{"compound": "Ce2 Co3 N2 P2", "space_group": "I4/mmm, tetragonal", "method": "r2SCAN+rVV10", "density [g/cm³]": 7.26, "energy above competing phases [meV/atom]": 192, "cohesive energy [eV/atom]": 5.47, "states at Fermi level [per eV per atom]": 0.38}
{"compound": "Co1 Cs1 H3 K1", "space_group": "P3m1, trigonal", "method": "r2SCAN", "density [g/cm³]": 2.45, "energy above competing phases [meV/atom]": 105, "states at Fermi level [per eV per atom]": 0.25}
{"compound": "perovskite bismuth indate", "space_group": "Pna2_1, orthorhombic", "method": "r2SCAN", "density [g/cm³]": 8.73, "energy above competing phases [meV/atom]": 29, "cohesive energy [eV/atom]": 4.18}
{"compound": "Mn5Sn", "space_group": "P-62m", "method": "r2SCAN", "density [g/cm³]": 6.86, "energy above competing phases [meV/atom]": 45, "cohesive energy [eV/atom]": 3.23, "states at Fermi level [per eV per atom]": 0.70}
{"compound": "O2 V1 Zn1", "space_group": "R-3m, rhombohedral", "method": "r2SCAN", "density [g/cm³]": 6.27, "energy above competing phases [meV/atom]": 246, "cohesive energy [eV/atom]": 4.81}
{"compound": "Cl1 La1 O6 S1", "space_group": "P-1, triclinic", "system": "spin polarization neglected", "method": "r2SCAN+rVV10", "density [g/cm³]": 3.95, "cohesive energy [eV/atom]": 4.67}
{"compound": "Cu6 O8 Th1", "space_group": "Fm-3m, cubic", "method": "r2SCAN+U", "density [g/cm³]": 5.88, "energy above competing phases [meV/atom]": 120}
{"compound": "Ca1 O5 Sc2 Sr1", "space_group": "P2_1/m, monoclinic", "method": "r2SCAN", "density [g/cm³]": 4.26, "energy above competing phases [meV/atom]": 42, "cohesive energy [eV/atom]": 6.41}
{"compound": "B6 Co12 Ni10 V1", "space_group": "Fm-3m, cubic", "method": "r2SCAN", "density [g/cm³]": 8.39, "cohesive energy [eV/atom]": 5.12, "states at Fermi level [per eV per atom]": 1.059}
{"compound": "Bi2 Ge2 Mg1", "space_group": "P3m1, trigonal", "method": "r2SCAN+rVV10", "density [g/cm³]": 7.04, "energy above competing phases [meV/atom]": 79, "cohesive energy [eV/atom]": 3.03, "states at Fermi level [per eV per atom]": 0.14}
{"compound": "scandium(III) fluoride", "space_group": "P-3m1, trigonal", "method": "r2SCAN", "density [g/cm³]": 3.54, "energy above competing phases [meV/atom]": 98, "cohesive energy [eV/atom]": 5.82, "experimental value": "ScF3 (Pm-3m): cohesive energy 5.86 eV per atom (heats of formation); ScF3 (rhombohedral): density 2.5 g/cm³"}
{"compound": "O5 V2 Zr1", "space_group": "Pnma, orthorhombic", "method": "r2SCAN+U", "density [g/cm³]": 5.50, "energy above competing phases [meV/atom]": 20}
{"compound": "magnesium metasilicate", "space_group": "P6_3/mmc, hexagonal", "method": "r2SCAN", "density [g/cm³]": 3.59, "energy above competing phases [meV/atom]": 302, "cohesive energy [eV/atom]": 5.75, "experimental value": "MgSiO3 (enstatite, Pbca): density 3.21 g/cm³ (specific gravity)"}
{"compound": "La5 O18 Os1 Ti4", "space_group": "R3, rhombohedral", "method": "r2SCAN+U", "density [g/cm³]": 6.47}
{"compound": "As1 Au2 Ge1 Nb1 O10 Zr1", "space_group": "P2_1, monoclinic", "system": "spin polarization neglected", "method": "r2SCAN", "density [g/cm³]": 7.57, "cohesive energy [eV/atom]": 5.23}
{"compound": "Fe20 Lu2 Ta5 V3", "space_group": "I-4m2, tetragonal", "method": "r2SCAN", "density [g/cm³]": 10.26, "cohesive energy [eV/atom]": 5.23, "states at Fermi level [per eV per atom]": 0.729}